When TaSiCSn [Pmm2] (-1.5% uniaxial strain along [001], other dimensions held) is calculated with PBE, the calculated bandgap is 0.00 eV.